Simulation summary

## CuMgRuTa in P4222
GGA-PBEsol results
E_f: -0.08 eV atom⁻¹

## CFeLaN in P4/nmm
r²SCAN results
E_f: -0.56 eV atom⁻¹

## Al7NiPt2Ru4 in C2/m
PET-OMat-S (machine-learned potential) results
E_f: -0.82 eV atom⁻¹

## PdFe15 in Pm-3m
MACE-MPA-0 (machine-learned potential) results
E_f: 0.03 eV atom⁻¹

## Hf2NbGe2 in P4/mbm
PET-OMat-S (machine-learned potential) results
E_f: -0.69 eV atom⁻¹

## Ni2PbV in P21/m
LDA results
remark: doubtful: it includes the strain energy of another functional's geometry
E_f: 0.16 eV atom⁻¹

## Au9AgIn2 in I4/mmm, I4/mmm order with 67% unlike pairs
SevenNet-0 (machine-learned potential) results
E_f: -0.11 eV atom⁻¹

## CoIrMn6 in P4/mmm
GGA-PBEsol results
E_f: -0.06 eV atom⁻¹

## NbSSe3V in P3m1
r2SCAN+rVV10 results
remark: doubtful
E_f: -0.97 eV atom⁻¹

## ordered CaI1.5Br0.5 in P-3m1
LDA results
E_f: -1.81 eV atom⁻¹

## CoFe6Si in P4/mmm
OFR2 results
remark: doubtful: it includes the strain energy of another functional's geometry
E_f: -0.15 eV atom⁻¹

## CuInIrTa in F-43m
optPBE-vdW results
E_f: -0.16 eV atom⁻¹

## Mn3Al5 in P4/mmm
LDA results
E_f: -0.21 eV atom⁻¹

## KLiS2Zn in I-4m2
PET-MAD-S 1.6 (machine-learned potential) results
E_f: -1.35 eV atom⁻¹

## HfPd9Sn2 in P4/mmm
BEEF-vdW results
E_f: -0.62 eV atom⁻¹

## Al4CoMn4Rh7 in P-43m
GGA-PBEsol results
E_f: -0.60 eV atom⁻¹

## Li2HPSe4 in P1
GGA-PBEsol results
E_f: -0.48 eV atom⁻¹

## Zr2TiMoS8 in P-3m1
r2SCAN+D3(BJ) results
E_f: -1.45 eV atom⁻¹

## CSe2 in Pa-3
HSE06 results
remark: doubtful: it includes the strain energy of another functional's geometry
E_f: 0.72 eV atom⁻¹

## Ga2Hf5O2Zr in Amm2
r2SCAN+D3(BJ)-ATM results
E_f: -1.42 eV atom⁻¹

## CaCrMoO6 in Cm
r²SCAN results
E_f: -2.36 eV atom⁻¹

## B3AlN3Sb in Pm
optPBE-vdW results
remark: doubtful: it includes the strain energy of another functional's geometry
E_f: -0.33 eV atom⁻¹

## Al3Ni4Ta in P4/mmm
rSCAN results
remark: doubtful: it includes the strain energy of another functional's geometry
E_f: -0.55 eV atom⁻¹

## AsTi2 in Pnma
GGA-PBEsol results
E_f: -0.92 eV atom⁻¹

## ordered InAs0.875Sb0.125 in P-4m2
r2SCAN+SOC results
E_f: -0.37 eV atom⁻¹

## C3Hf3NV in R3m
HSE06 results
remark: doubtful: it includes the strain energy of another functional's geometry
E_f: -1.17 eV atom⁻¹

## AgInSeTe in R3m
LAK results
remark: doubtful: it includes the strain energy of another functional's geometry
E_f: -0.39 eV atom⁻¹

## InS3Sc in Cmc21
rev-vdW-DF2 results
E_f: -1.33 eV atom⁻¹

## ordered Ta0.5Nb0.5As in Pc
r²SCAN results
E_f: -0.72 eV atom⁻¹

## C6H2I2N2O in P212121
r2SCAN+D3(BJ) results
E_f: 0.15 eV atom⁻¹

## MnSi2 in Fm-3m
RPA@PBEsol results
remark: doubtful: it includes the strain energy of another functional's geometry
E_f: 0.04 eV atom⁻¹

## C12H12Cl4N2Pt in P-1
r2SCAN+D3(BJ) results
E_f: -0.23 eV atom⁻¹